Calculated properties

When the gas-phase dissociative ionization e⁻ + CrCp(CO)2(NO) → Cr(CO)2(NO)⁺ + Cp + 2 e⁻ is calculated with PBE0-D3(BJ)//ωB97X-D3(BJ) (remark: not checked against measurements; the double hybrid and the other functionals disagree; a ground state's spin is unsure), the thermochemical threshold E_th(0 K) is 11.35 eV.